DFT results

BeZnSe2 (P-4m2, tetragonal) | RPA@r²SCAN | energy of mixing from ZnSe and BeSe in the F-43m structure 33.12 meV/atom